Simulation summary

aqueous conversion of [Zn(NO3)(H2O)5]⁺ (octahedral, singlet, ligand bound by 1 O) to [Zn(NO3)(H2O)4]⁺ (trigonal bipyramidal, singlet, ligand bound by 1 O), balanced by liquid water; ligand, in any protonation state: nitrate
functional: PBE0-D3(BJ)/SMD//B3LYP-D4 with no outer waters
remark: not checked against measurements
ΔG° at 25 °C: 7.1 kJ mol⁻¹

aqueous conversion of [FeF3(H2O)2]⁻ (trigonal bipyramidal, quintet) to [FeF3(H2O)]⁻ (tetrahedral, quintet), liquid water as the balancing species
functional: LC-ωPBE-D3(BJ)/SMD//B3LYP-D4 with no outer waters
remark: not checked against measurements
ΔG° at 25 °C: -9.5 kJ mol⁻¹